With HSE06, we obtain for Ba3SrSn2O8 in Amm2 an average bond length from Sr to its 9 closest atoms of 2.805 angstrom.

With r²SCAN, we obtain for orthorhombic SrCa5Ni3Si9 (strontium calcium nickel silicide) in No. 38 an average bond length from Sr to its 9 closest atoms of 3.175 angstrom.

With HSE06, we obtain for orthorhombic Ca3 Ge2 O8 Sr1 in No. 38 an average bond length from Sr to its 9 closest atoms of 2.599 angstrom.

With HSE06, we obtain for triclinic As2 Ca1 P4 Sr1 in No. 1 an average bond length from Sr to its 9 closest atoms of 3.224 angstrom.

Calculations on orthorhombic BaSrSnO4 (barium strontium tin oxide) in No. 63 with HSE06 yield an average bond length from Sr to its 9 closest atoms of 2.805 angstrom.